Q: What does r2SCAN meta-GGA give for Na3Au2Sn4 (C2/m)?
A: The imaginary part of the dielectric constant due to interband transitions at 0.5 eV is 15, the imaginary part of the dielectric constant due to interband transitions at 0.75 eV is 12, the imaginary part of the dielectric constant due to interband transitions at 1 eV is 12, the imaginary part of the dielectric constant due to interband transitions at 1.25 eV is 15, the imaginary part of the dielectric constant due to interband transitions at 1.5 eV is 16 and the imaginary part of the dielectric constant due to interband transitions at 2 eV is 23.

Task: estimate the r2SCAN meta-GGA result for CaZn10Al2 intermetallic (Fmmm).
Answer: imaginary part of the dielectric constant due to interband transitions at 0.5 eV 91, imaginary part of the dielectric constant due to interband transitions at 0.75 eV 84, imaginary part of the dielectric constant due to interband transitions at 1 eV 76, imaginary part of the dielectric constant due to interband transitions at 1.25 eV 67, imaginary part of the dielectric constant due to interband transitions at 1.5 eV 54 and imaginary part of the dielectric constant due to interband transitions at 2 eV 38

Q: What does r2SCAN meta-GGA give for ordered Hf0.5Ti1.5Zn (P4mm)?
A: The imaginary part of the dielectric constant due to interband transitions at 3 eV is 14 and the imaginary part of the dielectric constant due to interband transitions at 5 eV is 5.6.

Task: estimate the r²SCAN+rVV10 result for Ca4Bi2Sb (calcium bismuth antimonide) (I-42d).
Answer: imaginary part of the dielectric constant due to interband transitions at 3 eV 12 and imaginary part of the dielectric constant due to interband transitions at 5 eV 8.7

Task: estimate the r2SCAN meta-GGA result for Pd3CuGa (Cmcm).
Answer: imaginary part of the dielectric constant due to interband transitions at 3 eV 9.5 and imaginary part of the dielectric constant due to interband transitions at 5 eV 5.6

Q: What does r2SCAN meta-GGA give for Sr2RuRh3Si4 (strontium ruthenium rhodium silicide) (P-4m2)?
A: The imaginary part of the dielectric constant due to interband transitions at 3 eV is 13 and the imaginary part of the dielectric constant due to interband transitions at 5 eV is 5.8.

Task: estimate the r2SCAN meta-GGA result for L21 SmAu2In.
Answer: imaginary part of the dielectric constant due to interband transitions at 3 eV 7.2 and imaginary part of the dielectric constant due to interband transitions at 5 eV 6.5

Task: estimate the r2SCAN meta-GGA result for LaMg2InSn intermetallic (I4mm).
Answer: imaginary part of the dielectric constant due to interband transitions at 3 eV 14 and imaginary part of the dielectric constant due to interband transitions at 5 eV 5.8

Q: What does r2SCAN meta-GGA give for Ag6ZnIn2 (P42/mnm)?
A: The imaginary part of the dielectric constant due to interband transitions at 3 eV is 7.7 and the imaginary part of the dielectric constant due to interband transitions at 5 eV is 3.1.

Q: What does r2SCAN meta-GGA give for CaPdPtGa2 intermetallic (P4/nmm)?
A: The imaginary part of the dielectric constant due to interband transitions at 3 eV is 6.3 and the imaginary part of the dielectric constant due to interband transitions at 5 eV is 6.0.

Q: What does r2SCAN meta-GGA give for Pd4Sn (Fdd2)?
A: The imaginary part of the dielectric constant due to interband transitions at 0.5 eV is 70, the imaginary part of the dielectric constant due to interband transitions at 0.75 eV is 38, the imaginary part of the dielectric constant due to interband transitions at 1 eV is 32, the imaginary part of the dielectric constant due to interband transitions at 1.25 eV is 27, the imaginary part of the dielectric constant due to interband transitions at 1.5 eV is 22 and the imaginary part of the dielectric constant due to interband transitions at 2 eV is 18.

Task: estimate the r2SCAN meta-GGA result for MgRhPdGe (magnesium rhodium palladium germanide) (F-43m).
Answer: imaginary part of the dielectric constant due to interband transitions at 0.5 eV 60, imaginary part of the dielectric constant due to interband transitions at 0.75 eV 25, imaginary part of the dielectric constant due to interband transitions at 1 eV 12, imaginary part of the dielectric constant due to interband transitions at 1.25 eV 9.3, imaginary part of the dielectric constant due to interband transitions at 1.5 eV 8.9 and imaginary part of the dielectric constant due to interband transitions at 2 eV 8.1

Q: What does r2SCAN meta-GGA give for Ca5InSn4 intermetallic (P4/mmm)?
A: The imaginary part of the dielectric constant due to interband transitions at 0.5 eV is 48, the imaginary part of the dielectric constant due to interband transitions at 0.75 eV is 29, the imaginary part of the dielectric constant due to interband transitions at 1 eV is 28, the imaginary part of the dielectric constant due to interband transitions at 1.25 eV is 23, the imaginary part of the dielectric constant due to interband transitions at 1.5 eV is 15 and the imaginary part of the dielectric constant due to interband transitions at 2 eV is 7.3.

Task: estimate the r2SCAN meta-GGA result for Mo3PtGaN (P213).
Answer: imaginary part of the dielectric constant due to interband transitions at 0.5 eV 110, imaginary part of the dielectric constant due to interband transitions at 0.75 eV 78, imaginary part of the dielectric constant due to interband transitions at 1 eV 46, imaginary part of the dielectric constant due to interband transitions at 1.25 eV 36, imaginary part of the dielectric constant due to interband transitions at 1.5 eV 32 and imaginary part of the dielectric constant due to interband transitions at 2 eV 32

Task: estimate the r2SCAN meta-GGA result for MgIn intermetallic (Pmma).
Answer: imaginary part of the dielectric constant due to interband transitions at 3 eV 5.6 and imaginary part of the dielectric constant due to interband transitions at 5 eV 1.0

Task: estimate the r2SCAN meta-GGA result for SrAg2Zn4 intermetallic (I4/mmm).
Answer: imaginary part of the dielectric constant due to interband transitions at 0.5 eV 81, imaginary part of the dielectric constant due to interband transitions at 0.75 eV 47, imaginary part of the dielectric constant due to interband transitions at 1 eV 34, imaginary part of the dielectric constant due to interband transitions at 1.25 eV 31, imaginary part of the dielectric constant due to interband transitions at 1.5 eV 18 and imaginary part of the dielectric constant due to interband transitions at 2 eV 14

Task: estimate the r2SCAN meta-GGA result for ScIr2Sn2 intermetallic (Pmmn).
Answer: imaginary part of the dielectric constant due to interband transitions at 3 eV 13 and imaginary part of the dielectric constant due to interband transitions at 5 eV 12

Q: What does r2SCAN meta-GGA give for BaAg3As2 (C2/m)?
A: The imaginary part of the dielectric constant due to interband transitions at 0.5 eV is 12, the imaginary part of the dielectric constant due to interband transitions at 0.75 eV is 7.6, the imaginary part of the dielectric constant due to interband transitions at 1 eV is 8.4, the imaginary part of the dielectric constant due to interband transitions at 1.25 eV is 11, the imaginary part of the dielectric constant due to interband transitions at 1.5 eV is 12 and the imaginary part of the dielectric constant due to interband transitions at 2 eV is 12.

Q: What does r2SCAN meta-GGA give for CaScAg6 (C2/m)?
A: The imaginary part of the dielectric constant due to interband transitions at 3 eV is 8.3 and the imaginary part of the dielectric constant due to interband transitions at 5 eV is 5.7.

Task: estimate the r2SCAN meta-GGA result for YScNiZn intermetallic (F-43m).
Answer: imaginary part of the dielectric constant due to interband transitions at 0.5 eV 111, imaginary part of the dielectric constant due to interband transitions at 0.75 eV 32, imaginary part of the dielectric constant due to interband transitions at 1 eV 13, imaginary part of the dielectric constant due to interband transitions at 1.25 eV 7.3, imaginary part of the dielectric constant due to interband transitions at 1.5 eV 6.6 and imaginary part of the dielectric constant due to interband transitions at 2 eV 9.6

Q: What does r2SCAN meta-GGA give for Pd5PbSi (palladium lead silicide) (P4/mmm)?
A: The imaginary part of the dielectric constant due to interband transitions at 0.5 eV is 23, the imaginary part of the dielectric constant due to interband transitions at 0.75 eV is 67, the imaginary part of the dielectric constant due to interband transitions at 1 eV is 61, the imaginary part of the dielectric constant due to interband transitions at 1.25 eV is 50, the imaginary part of the dielectric constant due to interband transitions at 1.5 eV is 42 and the imaginary part of the dielectric constant due to interband transitions at 2 eV is 21.

Task: estimate the r2SCAN meta-GGA result for Hf2Rh5P (Pbam).
Answer: imaginary part of the dielectric constant due to interband transitions at 0.5 eV 46, imaginary part of the dielectric constant due to interband transitions at 0.75 eV 44, imaginary part of the dielectric constant due to interband transitions at 1 eV 27, imaginary part of the dielectric constant due to interband transitions at 1.25 eV 29, imaginary part of the dielectric constant due to interband transitions at 1.5 eV 30 and imaginary part of the dielectric constant due to interband transitions at 2 eV 25

Task: estimate the r2SCAN meta-GGA result for PtAg intermetallic (P-6m2).
Answer: imaginary part of the dielectric constant due to interband transitions at 3 eV 11 and imaginary part of the dielectric constant due to interband transitions at 5 eV 5.6

Q: What does r2SCAN meta-GGA give for CoFeN2 (cobalt iron nitride) (R3m)?
A: The imaginary part of the dielectric constant due to interband transitions at 3 eV is 14 and the imaginary part of the dielectric constant due to interband transitions at 5 eV is 4.5.

Task: estimate the r2SCAN meta-GGA result for TmPdZn intermetallic (P-62m).
Answer: imaginary part of the dielectric constant due to interband transitions at 3 eV 10 and imaginary part of the dielectric constant due to interband transitions at 5 eV 5.5

Q: What does r2SCAN meta-GGA give for V13W3 intermetallic (Amm2)?
A: The imaginary part of the dielectric constant due to interband transitions at 3 eV is 20 and the imaginary part of the dielectric constant due to interband transitions at 5 eV is 12.

Task: estimate the r2SCAN meta-GGA result for GdCoAl5 intermetallic (P4/mmm).
Answer: imaginary part of the dielectric constant due to interband transitions at 0.5 eV 52, imaginary part of the dielectric constant due to interband transitions at 0.75 eV 30, imaginary part of the dielectric constant due to interband transitions at 1 eV 21, imaginary part of the dielectric constant due to interband transitions at 1.25 eV 19, imaginary part of the dielectric constant due to interband transitions at 1.5 eV 20 and imaginary part of the dielectric constant due to interband transitions at 2 eV 18

Task: estimate the r2SCAN meta-GGA result for ScCoCu intermetallic (Imma).
Answer: imaginary part of the dielectric constant due to interband transitions at 3 eV 13 and imaginary part of the dielectric constant due to interband transitions at 5 eV 7.7

Q: What does r2SCAN meta-GGA give for Ca2Zn15Ga2 (R-3m)?
A: The imaginary part of the dielectric constant due to interband transitions at 0.5 eV is 125, the imaginary part of the dielectric constant due to interband transitions at 0.75 eV is 78, the imaginary part of the dielectric constant due to interband transitions at 1 eV is 60, the imaginary part of the dielectric constant due to interband transitions at 1.25 eV is 46, the imaginary part of the dielectric constant due to interband transitions at 1.5 eV is 38 and the imaginary part of the dielectric constant due to interband transitions at 2 eV is 39.

Task: estimate the r2SCAN meta-GGA result for CoNiGa2 intermetallic (Cmcm).
Answer: imaginary part of the dielectric constant due to interband transitions at 0.5 eV 13, imaginary part of the dielectric constant due to interband transitions at 0.75 eV 13, imaginary part of the dielectric constant due to interband transitions at 1 eV 14, imaginary part of the dielectric constant due to interband transitions at 1.25 eV 14, imaginary part of the dielectric constant due to interband transitions at 1.5 eV 12 and imaginary part of the dielectric constant due to interband transitions at 2 eV 10

Q: What does r²SCAN+rVV10 give for K3CeSn2Se6 (potassium cerium tin selenide) (C2/m)?
A: The imaginary part of the dielectric constant due to interband transitions at 3 eV is 5.8 and the imaginary part of the dielectric constant due to interband transitions at 5 eV is 7.7.

Task: estimate the r2SCAN meta-GGA result for UIrB3 (uranium iridium boride) (P63/mmc).
Answer: imaginary part of the dielectric constant due to interband transitions at 3 eV 18 and imaginary part of the dielectric constant due to interband transitions at 5 eV 9.8